With r2SCAN, we obtain for Pb$_\text{Zr}$ in 1T-zirconium ditelluride (#164) (1 out of 9) a DOS within ~0.4 eV of E$_F$ of 0.330 states/eV per atom.
With r2SCAN+D4, we obtain for Bi$_\text{S}$ (site 2 of 4) in SrB$_2$S$_4$ (#9) (1 out of 24) a net spin magnetization integrated over the cell of 1 Bohr magnetons.
Calculations on the (111) surface plane of Mn$_3$Rh (#221) (thickness t = 8.2 Å) with HISS yield a work function Φ of 4.65 eV.
With r2SCAN, we obtain for the (11-20) surface of PdNiF6 (R-3) (9.8 Å film) a γ$_{surf}$ of 0.84 J/m2.
With HSE06, we obtain for a two-dimensional structure of SrBiSe$_2$F (remark: doubtful: the cell's symmetry or starting geometry may have kept it from a lower structure) an ionisation energy of 5.55 eV.
With HSE06, we obtain for S$_\text{O}$ (6-fold site) in K$_3$NO$_3$ (#108) (1 out of 12) (remark: doubtful: it includes the strain energy of another functional's geometry) a substitution energy of 0.21 eV.
With PBEsol, we obtain for Pb$_\text{i}$ (q = 0) in PbSnSSe (#11) (32-atom simulation cell, with respect to the elemental phases) (remark: doubtful) a ΔE$_f$ of 2.64 eV.
With HSE06, we obtain for V$_\text{W}$ (q = 0) in Ti$_2$WRu (#123) (32-atom simulation cell, with respect to the elemental phases) (remark: doubtful: it includes the strain energy of another functional's geometry) a ΔE$_f$ of 2.77 eV.
Calculations on Ir$_\text{Sn}$ (q = 0) (4-fold site) in Sr$_2$Ir$_4$ZnSn$_3$ (#115) (30 atoms/cell) with rev-vdW-DF2 yield a DOS within ~0.4 eV of E$_F$ of 0.494 states/eV per atom.
With r2SCAN, we obtain for RbCo$_3$O$_6$ (#12) a lowest q = 0 optical phonon frequency ν$_{opt}$ (minus sign if imaginary) of 52.15 cm-1.
With r2SCAN, we obtain for SrIrNiSb$_2$ (#129) a ΔE$_f$ of -0.59 eV/atom.
Calculations on Ca$_\text{La}$ in orthorhombic perovskite lanthanum gallate (1 out of 8) with WC (remark: doubtful: the moment doesn't fit the electron count, so bands are partly filled on this k-mesh) yield a net spin magnetization integrated over the cell of 0.762 Bohr magnetons and a maximum site-projected spin moment of 0.043 Bohr magnetons.
Calculations on HfZrO4 (I41/amd) with HSE06 yield an atomic volume of 10.7 Å³ per atom.
Calculations on V$_\text{Ti}$ (q = 0) (site 3 of 3) in W$_3$Ti$_5$Si$_8$ (#25) (32 atoms/cell) with optB88-vdW yield a DOS within ~0.4 eV of E$_F$ of 0.591 states/eV per atom.
With HSE06, we obtain for Sc$_8$Si$_3$Te$_4$Se (#166) a DOS within ~0.4 eV of E$_F$ of 0.271 states/eV per atom.
With MACE-MPA-0 (machine-learned potential), we obtain for a neutral Ru vacancy in Ba2TiRuO6 (P4/mmm) (40-atom cell, from the pure elements) a ΔE$_f$ of 1.84 eV.